Calculated properties

Sn₂Cu₃Ag₃ in Pm, No. 6
functional: PET-OMat-S (machine-learned potential)
minimum optical phonon frequency ω_min at the Γ point (imaginary modes negative): 30.37 1/cm

SiGe3 in P-4m2, +3.6% biaxial strain in the (001) plane, other dimensions held
functional: GFN1-xTB (tight binding)
minimum optical phonon frequency ω_min at the Γ point (imaginary modes negative): 80.38 1/cm

3R-MoTe2 in R3m
functional: optB88-vdW
minimum optical phonon frequency ω_min at the Γ point (imaginary modes negative): 114.0 1/cm

Ta₂SrBaO₆ in Fm3̄m, No. 225
functional: DFT (PBEsol)
minimum optical phonon frequency ω_min at the Γ point (imaginary modes negative): 86.10 1/cm

2H-Si₀.₅Ge₀.₅
functional: GFN1-xTB (tight binding)
minimum optical phonon frequency ω_min at the Γ point (imaginary modes negative): 62.06 1/cm

Zn₂PBr in R3m, No. 160, (0001) plane strained biaxially by +1%
functional: PBE+D3(BJ)
minimum optical phonon frequency ω_min at the Γ point (imaginary modes negative): 49.25 1/cm

GaAlScN₃ in C2/c, No. 15
functional: PET-MAD-S 1.6 (machine-learned potential)
minimum optical phonon frequency ω_min at the Γ point (imaginary modes negative): 148.1 1/cm

Lu₂Sc₆CN in Fm3̄m, No. 225
functional: PET-OMat-S (machine-learned potential)
minimum optical phonon frequency ω_min at the Γ point (imaginary modes negative): 58.23 1/cm

CoRuB₂ in P2₁/m, No. 11
functional: MACE-MPA-0 (machine-learned potential)
remark: doubtful: it relaxed to a cell whose proportions differ from the given one's by over 8%
minimum optical phonon frequency ω_min at the Γ point (imaginary modes negative): 115.9 1/cm

Re₃V in Cmmm, No. 65
functional: PET-OMat-S (machine-learned potential)
minimum optical phonon frequency ω_min at the Γ point (imaginary modes negative): -74.21 1/cm

MgLiSn in F-43m
functional: DFT (PBE)
minimum optical phonon frequency ω_min at the Γ point (imaginary modes negative): 147.2 1/cm

PbHgLi₂ in P6₃/mmc, No. 194, at the lattice parameters of Li₂MgPb
functional: DFT (PBEsol)
remark: doubtful: differences from other cells or methods may come from unequal k-meshes, smearings or other settings
minimum optical phonon frequency ω_min at the Γ point (imaginary modes negative): -50.39 1/cm